Computed values

We ran DFT-r2SCAN on tetragonal Tl2HgSiSe4 (space group I-42m, tetragonal) and found that its shear modulus is 11 GPa and its Young's modulus is 30 GPa.

When rhombohedral Ti4C2ON (space group R-3m, rhombohedral) is calculated with DFT-r2SCAN, the shear modulus is 170 GPa and the Young's modulus is 419 GPa.

We ran DFT-r2SCAN on orthorhombic YCoGe (space group Pnma, orthorhombic) and found that its shear modulus is 66 GPa and its Young's modulus is 161 GPa.

When triclinic MnAlCl6 (space group P1, triclinic) is calculated with r²SCAN+rVV10, the shear modulus is 12 GPa and the Young's modulus is 31 GPa.

When hexagonal Ca6MnN5 (space group P63/mcm, hexagonal) is calculated with DFT-r2SCAN, the shear modulus is 42 GPa and the Young's modulus is 108 GPa.

We ran DFT-r2SCAN on cubic Li3Nd3W2O12 (space group Ia-3d, cubic) and found that its shear modulus is 74 GPa and its Young's modulus is 188 GPa.

We ran DFT-r2SCAN on hexagonal NiSn (space group P63/mmc, hexagonal) and found that its shear modulus is 54 GPa and its Young's modulus is 143 GPa.

We ran r²SCAN+rVV10 on tetragonal LiBeAs (space group P4/nmm, tetragonal) and found that its shear modulus is 39 GPa and its Young's modulus is 95 GPa.

When hexagonal HfNbGaC (space group P63mc, hexagonal) is calculated with DFT-r2SCAN, the shear modulus is 111 GPa and the Young's modulus is 275 GPa.

When cubic caesium hexachlorogermanate (Cs2GeCl6) (space group Fm-3m, cubic) is calculated with DFT-r2SCAN, the shear modulus is 7 GPa and the Young's modulus is 17 GPa.

When MgInGaTe4 (space group I-4) is calculated with DFT-r2SCAN, the shear modulus is 16 GPa and the Young's modulus is 39 GPa.

When monoclinic Zn(BF4)F (space group C2/c, monoclinic) is calculated with DFT-r2SCAN, the shear modulus is 19 GPa and the Young's modulus is 49 GPa.

We ran r²SCAN+U on triclinic Zn4Cr3W(P2O7)4 (space group P1, triclinic) and found that its shear modulus is 44 GPa and its Young's modulus is 116 GPa.

When orthorhombic Sr2Pd3Sb2As (space group Immm, orthorhombic) is calculated with DFT-r2SCAN, the shear modulus is 29 GPa and the Young's modulus is 78 GPa.

When Ag2CuFeO4 (space group C2/m) is calculated with r²SCAN+U, the shear modulus is 31 GPa and the Young's modulus is 86 GPa.

When tetragonal PbY2O2 (space group I4/mmm, tetragonal) is calculated with DFT-PBEsol, the shear modulus is 35 GPa and the Young's modulus is 88 GPa.

When orthorhombic BiCd2VO6 (space group Cmc21, orthorhombic) is calculated with DFT-r2SCAN, the shear modulus is 32 GPa and the Young's modulus is 86 GPa.

We ran DFT-PBEsol on monoclinic SbO(PO4) (space group C2/c, monoclinic) and found that its shear modulus is 49 GPa and its Young's modulus is 124 GPa.

We ran r²SCAN+rVV10 on orthorhombic La2Si5 (space group Cmmm, orthorhombic) and found that its shear modulus is 27 GPa and its Young's modulus is 71 GPa.

When monoclinic Mn7Si3O14 (space group P21, monoclinic) is calculated with DFT-r2SCAN, the shear modulus is 47 GPa and the Young's modulus is 125 GPa.

When monoclinic BiTeO4 (space group Cc, monoclinic) is calculated with r²SCAN+rVV10, the shear modulus is 43 GPa and the Young's modulus is 112 GPa.

We ran DFT-r2SCAN on La6Ir3Ag (space group P21/m) and found that its shear modulus is 15 GPa and its Young's modulus is 40 GPa.

We ran DFT-r2SCAN on CsCl-type LiAg and found that its shear modulus is 13 GPa and its Young's modulus is 34 GPa.

When orthorhombic W5Pt3 (space group Cmmm, orthorhombic) is calculated with DFT-r2SCAN, the shear modulus is 141 GPa and the Young's modulus is 368 GPa.